Calculated properties

Compound; Space group; Method; Eu-5d N(EF) per eV per Eu atom; Eu-4f N(EF) per eV per Eu atom; Ti-3d N(EF) per eV per Ti atom; Sb-5s N(EF) per eV per Sb atom; Sb-5p N(EF) per eV per Sb atom; O-2p N(EF) per eV per O atom
Eu2 O7 Sb1 Ti1; Ima2; r²SCAN; 0.053; 3.57; 0.025; 0.001; 0.011; 0.051